Calculated properties

[r2SCAN] InGaZnO4 (amorphous, low density, 5.24 g/cm³), O atom (bonded to 1 Ga and 2 Zn; 3.36 Å from the defect) at an O vacancy (charge 0; the missing O was bonded to 2 Ga and 2 Zn; nearest metals Ga at 1.5 Å, Ga at 1.6 Å, Zn at 2.5 Å, Zn at 3.3 Å and Zn at 3.6 Å) (remark: such values missed their lab check; a learned potential made the glass; the sign means little, as η is near 1): quadrupole coupling C_Q of ¹⁷O = -3.34 MHz, field-gradient asymmetry η = 0.90